Sc2SbAsO8 (space group No. 2); DFT-r2SCAN; crystallographic density Dx 5.150 g/cm³; mean nearest-neighbour distance 1.901 Å; a 4.660 Å; unit-cell parameter b 5.492 Å; c-axis lattice parameter 5.583 Å; mean bond length at the Sb site for 6-fold coordination 1.986 Å
Al2S3 (space group No. 167); DFT-HSE06; crystallographic density Dx 2.921 g/cm³; mean nearest-neighbour distance 2.369 Å; a 6.021 Å; c-axis lattice parameter 16.31 Å; mean bond length at the Al site for 6-fold coordination 2.408 Å; vs measured: density = 2.36 g/cm³ (γ)
ordered MgTe0.75Se0.25 (space group No. 221); DFT-HSE06; crystallographic density Dx 4.704 g/cm³; mean nearest-neighbour distance 2.911 Å; a 5.822 Å; mean bond length at the Se site for 6-fold coordination 2.911 Å; mean bond length at the Te site for 6-fold coordination 2.911 Å
Ti8V3CrIr4 (space group No. 221); DFT-PBEsol; crystallographic density Dx 9.865 g/cm³; mean nearest-neighbour distance 2.634 Å; a 6.112 Å; mean bond length at the Cr site for 8-fold coordination 2.622 Å; mean bond length at the V site for 8-fold coordination 2.655 Å